{"compound": "ZnInGaO4", "space_group": "R3m", "system": "Sn on In's site, ordered model, charge +1", "method": "DFT (r2SCAN)", "Sn displacement from the ideal lattice site [Å]": 0.01}